Computed values

[HSE06 hybrid DFT] ordered Al₀.₅In₀.₅B₂ [Pmmm], periodic 1/1 multilayer: K_0 = 160 GPa
[PET-MAD-S 1.6 (machine-learned potential)] MgCdAt4 [I-4], 1 + 1 superlattice (remark: doubtful: it relaxed to a cell whose proportions differ from the given one's by over 8%): K_0 = 9 GPa
[r2SCAN meta-GGA] ordered Hf₀.₅Zr₀.₅B₂ [P6/mmm], periodic 2/2 multilayer: K_0 = 250 GPa
[MACE-MPA-0 (machine-learned potential)] AgAuAl₂ [P-1], periodic 2/2 multilayer: K_0 = 91 GPa
[DFT (PBEsol)] TiIrRh [P2/m], periodic 1/1 multilayer: K_0 = 265 GPa
[PET-MAD-S 1.6 (machine-learned potential)] HfSiC₂ [Pmc2₁]: K_0 = 170 GPa
[HSE06+D3(BJ)] 1T-PdSe₂: K_0 = 84 GPa
[DFT (PBEsol)] TiRhCu₄ [F-43m]: K_0 = 189 GPa
[PET-OMat-S (machine-learned potential)] Sr₂Au [Fm-3m]: K_0 = 25 GPa
[rev-vdW-DF2] orthorhombic SiS₂ (remark: doubtful: it relaxed to a cell whose proportions differ from the given one's by over 8%): K_0 = 17 GPa
[PET-OMat-S (machine-learned potential)] ordered NbMo₂.₅W₂.₅ [P2/m], periodic 1/1 multilayer: K_0 = 256 GPa
[DFT (PBEsol)] YbPtPb2 [P4/mmm]: K_0 = 75 GPa